First-principles data

crystal	space group	case	method	remark	log10 of the vacancies per host atom needed to trap half of the N (100 °C)	log10 of the vacancies per host atom needed to trap half of the N (400 °C)	log10 of the vacancies per host atom needed to trap half of the N (800 °C)
tantalum carbide	Fm-3m	one N atom captured by the Ta monovacancy	PBEsol on rescaled r²SCAN geometries	not checked against measurements	-49.3	-27.9	-18.0
tungsten	Im-3m	one nitrogen atom captured by a single vacancy	r²SCAN+rVV10 on rescaled r²SCAN geometries	not checked against measurements	-36.6	-20.4	-12.9
platinum dialuminide	Fm-3m	one N atom captured by the Pt monovacancy	PBEsol on rescaled r²SCAN geometries	not checked against measurements; a lower, broken-up form of the interstitial isn't counted	-34.1	-19.2	-12.3
IrSi	Pnma	N trapped at a vacancy of Si	r²SCAN+rVV10 on rescaled r²SCAN geometries	not checked against measurements	-15.9	-9.1	-6.0
nickel monosilicide	Pnma	one N atom captured by the Si monovacancy	RPBE on rescaled r²SCAN geometries	not checked against measurements	-9.4	-5.5	-3.6
Rh	Fm-3m	N trapped at a vacancy	PBEsol on rescaled r²SCAN geometries	not checked against measurements	-13.7	-7.9	-5.2
rhodium aluminide	Pm-3m	one N atom captured by the Al monovacancy	RPBE on rescaled r²SCAN geometries	not checked against measurements	-2.7	-1.8	-1.4
TiSi2	Fddd	N trapped at a vacancy of Ti	RPBE on rescaled r²SCAN geometries	not checked against measurements	-9.6	-5.6	-3.8
Al3Sc	Pm-3m	N trapped at a vacancy of Sc	RPBE on rescaled r²SCAN geometries	not checked against measurements	-4.0	-2.6	-2.0
palladium	Fm-3m	one nitrogen atom captured by a single vacancy	PBEsol on rescaled r²SCAN geometries	not checked against measurements; run without spin, though r2SCAN would give the crystal moments	-5.8	-3.4	-2.4
trinickel silicide	Pm-3m	one N atom captured by the Si monovacancy	r²SCAN+rVV10 on rescaled r²SCAN geometries	not checked against measurements	-17.4	-10.3	-7.1
TiSi	Pnma	N trapped at a vacancy of Si	r²SCAN+rVV10 on rescaled r²SCAN geometries	not checked against measurements	-36.7	-20.4	-12.8
purple plague	Fm-3m	one N atom captured by the Au monovacancy	PBEsol on rescaled r²SCAN geometries	not checked against measurements	-30.2	-16.7	-10.5
CuAl2	I4/mcm	N trapped at a vacancy of Al	r²SCAN+rVV10 on rescaled r²SCAN geometries	not checked against measurements	-4.1	-2.6	-1.9
niobium	Im-3m	one nitrogen atom captured by a single vacancy	r²SCAN+rVV10 on rescaled r²SCAN geometries	not checked against measurements	-5.1	-3.2	-2.4
Fe	Im-3m	N trapped at a vacancy, ferromagnetic	PBEsol on rescaled RPBE geometries	not checked against measurements	-16.4	-9.2	-5.8